DFT results

| formula | space group | functional | N(EF) [per eV per atom] |
|---|---|---|---|
| Ba3Co2Sn7 | Cmmm | r2SCAN meta-GGA | 0.59 |
| Sc3Ir2Ga | P4/mmm | r2SCAN meta-GGA | 0.39 |
| Sr4Mg3In | P4/mmm | r2SCAN meta-GGA | 0.79 |
| Zr5Ga2Sb | I4/mcm | r2SCAN meta-GGA | 0.95 |
| V3Al2C | P4_132 | r2SCAN meta-GGA | 0.52 |
| Sc6AlAs2Se3 | C2/m | r2SCAN meta-GGA | 0.30 |
| La3MgZn | Cmcm | r2SCAN meta-GGA | 0.82 |
| UTcC2 | Pnma | r2SCAN meta-GGA | 0.50 |
| Mo3Rh2Pt2 | P-1 | r2SCAN meta-GGA | 0.78 |
| Y2MgZn3Ga4 | P-4m2 | r2SCAN meta-GGA | 0.23 |
| Tl3Pb4 | I4/mmm | r2SCAN meta-GGA | 0.44 |
| SrZn2Bi2 | Fmmm | r²SCAN+rVV10 | 0.25 |